- SbS2F6 in P-1: r2SCAN+rVV10 energy of formation -1.92 eV/atom
- RbNbO3 in R-3: r²SCAN energy of formation -2.72 eV/atom
- LiMn2Pd3 in P2/m: r²SCAN energy of formation -0.50 eV/atom
- Ba4Mo2ReO12 in R-3m: r²SCAN energy of formation -2.66 eV/atom
- Na2AlO(BO3) in Pna21: r²SCAN energy of formation -2.52 eV/atom
- Mo4C in P4/mmm: r²SCAN energy of formation 0.12 eV/atom
- CaCuZnMnSe4 in P4/nmm: r²SCAN energy of formation -0.88 eV/atom
- Pt3CTe in Pm: r2SCAN+rVV10 energy of formation -0.07 eV/atom
- K2TiO2S in Cmcm: r²SCAN energy of formation -2.36 eV/atom
- Ni5Pt6 in P1: r²SCAN energy of formation -0.08 eV/atom
- Zn3BN3 in P31c: r²SCAN energy of formation -0.34 eV/atom
- BaCu2O3 in I41/amd: r²SCAN energy of formation -1.46 eV/atom
- SrCrSb in P4/nmm: r2SCAN+rVV10 energy of formation -0.69 eV/atom
- FeRhO2(SO4) in P1: r2SCAN+U+rVV10 energy of formation -1.36 eV/atom
- CsMgH3 in R-3m: r²SCAN energy of formation -0.34 eV/atom
- LiCaFeN2 in P3m1: r2SCANh energy of formation -0.68 eV/atom